formula; symmetry; experimental value; theory; result
Nb3B3C; Cmcm, orthorhombic; -; DFT-r2SCAN; "mass density 7.32 g cm⁻³; E_compound − E_competing phases 2 meV per atom; cohesive energy E_c 7.28 eV per atom; electronic density of states at the Fermi level N(E_F) 0.22 per eV per atom"
Hf5Sc3N8; R-3m, rhombohedral; -; DFT-r2SCAN; "mass density 10.31 g cm⁻³; E_compound − E_competing phases 1 meV per atom; cohesive energy E_c 7.24 eV per atom; electronic density of states at the Fermi level N(E_F) 0.23 per eV per atom"
AgTiZr; I4mm, tetragonal; -; DFT-r2SCAN; "mass density 7.14 g cm⁻³; E_compound − E_competing phases 30 meV per atom; cohesive energy E_c 4.47 eV per atom; electronic density of states at the Fermi level N(E_F) 0.50 per eV per atom"
La2WO10Te2; C2/c, monoclinic; -; r2SCAN+rVV10; "mass density 6.69 g cm⁻³; E_compound − E_competing phases -6 meV per atom; cohesive energy E_c 5.85 eV per atom"
Ru4TaTi2Sc; P4/mmm, tetragonal; -; DFT-r2SCAN; "mass density 9.92 g cm⁻³; E_compound − E_competing phases 21 meV per atom; cohesive energy E_c 6.56 eV per atom; electronic density of states at the Fermi level N(E_F) 0.21 per eV per atom"
CsCl-type ReTi; -; -; DFT-r2SCAN; "mass density 13.00 g cm⁻³; E_compound − E_competing phases 49 meV per atom; cohesive energy E_c 6.54 eV per atom; electronic density of states at the Fermi level N(E_F) 0.71 per eV per atom"
CdPrKTe3; Cmcm, orthorhombic; -; r2SCAN+rVV10; "mass density 5.28 g cm⁻³; E_compound − E_competing phases 18 meV per atom"
perovskite calcium metastannate; -; density = 5.572 g/cm³ (perovskite type, X-ray cell volume); DFT-r2SCAN; "mass density 5.55 g cm⁻³; E_compound − E_competing phases -24 meV per atom; cohesive energy E_c 5.27 eV per atom"
GaCoLa2O6; R-3, rhombohedral; -; r2SCAN+rVV10; "mass density 7.40 g cm⁻³; E_compound − E_competing phases -2 meV per atom; cohesive energy E_c 6.17 eV per atom"
Sc4SbTe3; I4/mmm; -; DFT-r2SCAN; "mass density 5.56 g cm⁻³; E_compound − E_competing phases 52 meV per atom; cohesive energy E_c 4.44 eV per atom; electronic density of states at the Fermi level N(E_F) 0.58 per eV per atom"
cuprite-type argentous oxide; -; density = 7.22 g/cm³ (cubic, 298 K), cohesive energy = 2.9219 eV per atom (cubic, 0 K); DFT-r2SCAN; "mass density 7.15 g cm⁻³; cohesive energy E_c 3.00 eV per atom"
FeEr2Si2; C2/m, monoclinic; -; DFT-r2SCAN; "mass density 7.93 g cm⁻³; E_compound − E_competing phases 2 meV per atom; electronic density of states at the Fermi level N(E_F) 0.36 per eV per atom"